First-principles data

At the PBE0-1/3 level, ordered MoBr₃.₅Cl₀.₅ in Cm shows a total magnetic moment per atom of 0.2 μB/atom.
At the SCAN+rVV10 level, cubic CaVO₃ shows a volume of 11 Å³/atom.
According to LAK, In₄AlP₄Sb in Imm2 ((001) in-plane biaxial strain of -1.5%) has an E_strain of 3.970 meV/atom and a mean in-plane stress (negative in compression) of -1.504 GPa.
According to r2SCAN+D3(BJ), C₁₈H₁₅NO₂ in P2₁ (remark: doubtful: the cell isn't fully relaxed) has an electron effective mass of 2.46 mₑ.
At the r2SCAN-L level, CaMnO₂ in P4/mmm (remark: not the ground state) shows a total magnetic moment per atom of 0.8 μB/atom.
At the HSE06 level, NiCuGaAl in F4̄3m shows a computed bandgap of 0.0 eV.
According to r2SCAN, C₂Cl₄N₃P in Cmcm (remark: doubtful) has an electron effective mass of 4.37 mₑ.
According to PBEsol, Cs₂AuBi in Cmcm has a density of 6.597 g/cm³, a mean nearest-neighbor separation of 3.171 Å, a lattice parameter a of 11.74 Å, a unit-cell edge length b of 7.916 Å, a c-axis lattice parameter of 7.281 Å and an average of the 15 shortest interatomic distances from the Cs site of 4.220 Å.
According to LDA, PtAgCuAl in Pmmm ((001) in-plane biaxial strain of -0.8%) has a D(E) averaged from about 0.2 eV below to about 0.2 eV above EF of 0.354 states/eV per atom, an average electron speed at the Fermi level of 7.397 10⁵ m/s, an E_strain of 1.441 meV/atom and a mean in-plane stress (negative in compression) of -2.109 GPa.
At the HSE06 level, Ga₂Al₅As₄Sb₃ in R3m shows a computed bandgap of 0.5 eV.
At the HSE06 level, Au₂NiSn in P4/mmm shows a frequency of the lowest Γ-point optical mode (negative values denote imaginary frequencies) of 47.20 cm⁻¹.
According to HSE06, MgY₂Zn₂Cd₂ in P1 has a computed bandgap of 0.0 eV.
According to PET-OMat-S (machine-learned potential), SrHg₂Ga₂ in P4/nmm ((110) in-plane biaxial strain of -1%) has an E_strain of 0.955 meV/atom and a mean in-plane stress (negative in compression) of -0.605 GPa.
According to HSE06, Al4MnPd5 in P4/mmm (remark: not the ground state) has a volume of 15 Å³/atom.
According to HSE03, AcMnTeO₆ in P3̄1m (remark: not the ground state) has a total magnetic moment per atom of 0.3 μB/atom.
According to r2SCAN, 6H-barium ruthenate has a computed bandgap of 0.0 eV.
According to rev-vdW-DF2, TeAsI in Cm (Pm order with 50% unlike pairs) has a total energy with respect to the P21/m-ordered phase of -4.330 meV/atom.
According to PET-OMat-S+D3(BJ) (machine-learned potential), CH₃N₃O₂Se in P1̄ (under an applied pressure of 2 GPa) (remark: without LO-TO splitting) has a highest phonon wavenumber at q = 0 (without LO–TO splitting) of 3131 cm⁻¹.
According to HSE06, MgSnBr₆ in R3̄ has a computed bandgap of 2.3 eV.
According to MACE-MPA-0 (machine-learned potential), Cr₄Ru in I4/m ((100) in-plane biaxial strain of -1%) has an E_strain of 2.890 meV/atom and a mean in-plane stress (negative in compression) of -3.798 GPa.
According to MACE-MPA-0 (machine-learned potential), Fe₂Ni₉As in P4/mmm (under an applied pressure of 2.5 GPa) has a volume of 11 Å³/atom.
According to r2SCAN, V₂Pt₃Zn in P4/mmm ((110) plane strained biaxially by +1.6%, remaining dimensions unchanged) has a mean nearest-neighbor separation of 2.700 Å, a minimum first-shell coordination distance d_min of Zn of 2.752 Å and a longest Zn–neighbour distance in the first coordination sphere of 2.777 Å.
At the mBEEF level, MnFe₃Pd₃Ni in Pmm2 ((001) in-plane biaxial strain of +2.4%) shows a spin polarization near the Fermi level of -57.90 % and a maximum atom-resolved spin moment of 3.985 Bohr magnetons.
According to vdW-DF, As₂S₂Se in R3m (lattice fixed to that of Sb₂S₂Se) has an electron effective mass of 0.18 mₑ.